Simulation summary

HSE06 gives Cs3Nb3MoTe8 [P63/mmc] a computed minimum direct energy gap of 0.96 eV and a computed energy gap including spin-orbit interaction of 0.80 eV.

r²SCAN+rVV10 predicts that CsInO2 [#33] has a modulus of elasticity in shear of 17.1 GPa and a modulus of elasticity in tension of 45.9 GPa.

phonons alone in r²SCAN, at 300 K gives BaCu9Zn4 [#140] an electron mean free path λ at 300 K (r2SCAN) of 9.0 nm.

r2SCAN predicts that Sc2TcBe [#225] has a bulk modulus of 112 GPa.

r2SCAN gives GePo7O16 [C2/c] a density of 8.84 g cm⁻³, an energy above the convex hull of competing phases of 44 meV atom⁻¹ and an E_coh per atom of 3.83 eV/atom.

HSE06 gives defect chalcopyrite zinc aluminum telluride (wavelength: 193) an index of refraction at λ = 193 nm (HSE06) of 1.83 and a birefringence Δn (λ = 193 nm, HSE06 bands) of 0.026.

r2SCAN gives a (100) slab of LaPd4Ag [#65] a work function Φ of 4.20 eV.

HSEsol gives zinc-blende GeSi [F-43m] an ion-clamped dielectric constant of 12.36, a lowest Γ-point optical vibrational wavenumber of 428 cm⁻¹ and a highest Γ-point phonon frequency including LO–TO splitting of 428 cm⁻¹.

HSEsol predicts that ordered Cd0.5Zn0.5P2 [#20] has an average volume per atom of 18.4 Å3/atom.

r2SCAN predicts that a (110) slab of ZnAlON [#92] has a specific surface energy of 1.08 J/m^2.

Boltzmann equation in r²SCAN+U predicts that Mg9Ni16O32 [R3] (temperature: 300) has an average frequency-normalised phonon broadening at 300 K at the r2SCAN+U level of 1.2 % and a proportion of κ_lat carried by intermode tunnelling at 300 K calculated with r2SCAN+U of 10 %.

a fit to the RPA's screening (on r²SCAN's bands) predicts that ZnBe2Se3 [P3m1] has a screening parameter of 1.26 Å⁻¹.

ensemble Monte Carlo (on r²SCAN's valleys corrected by HSE06) predicts that BeSiSe3 [#9] (bands: hse06, direction: fastest, kelvin: 300, field: 100, length: 50) (remark: with couplings borrowed from higher states, still rising where the simulation ends) has an electron peak velocity v_peak of 1.98 10⁷ cm/s.

r²SCAN+rVV10 predicts that a (001) slab of ScGeTe [#129] has a work function Φ of 5.56 eV.

HSE06+D3 gives Na4CaBi2 [#122] a net magnetic moment μ of 0.00 Bohr magnetons per atom.

Boltzmann equation in the hybrid HSE06, with Cr's mass set to 27 gives Cr2SiO5 [#141] (temperature: 600, mass of: Cr, mass: 27.0) (remark: without scattering by spins) a κph,b (600 K, HSE06 BTE, modified mass for one atomic species) of 17.90 W m-1 K-1 and a lattice thermal conductivity along the c axis at 600 K (BTE, HSE06) with the atomic mass of one element altered of 8.46 W m-1 K-1.

r²SCAN with independent particles and HSE06's gap, at long wavelengths gives ordered Sn0.125Ge0.875B3 [#8] (gap: HSE06, wavelength: 589, thickness: 500) a n(0) (IPA) of 3.21 and a long-wavelength birefringence in the independent-particle approximation of 0.404.

r2SCAN gives LiLa2AuO6 [#14] a bulk modulus of 104 GPa.

r²SCAN+rVV10 predicts that K2Sn2O3 [#12] has a bulk modulus of 31 GPa.

r²SCAN+rVV10 predicts that Th2As3S [#51] has a modulus of elasticity in shear of 58 GPa and a modulus of elasticity in tension of 147 GPa.

r2SCAN gives the (100) surface of AgInS2 [Pna21] a specific surface energy of 0.44 J/m^2.

r²SCAN0 predicts that Ba2Sr(BO3)2 [#15] has a static relative permittivity of 9.2.

r2SCAN predicts that CaMgN [#12] has a formation energy from the elements of -0.78 eV/atom.

G₀W₀@HSE06 with spin-orbit coupling predicts that scandium(III) telluride [#12] (start: HSE06) has a G0W0 class margin of 0.67 eV and an E_inv (G0W0, negative for inverted bands) of 0.67 eV.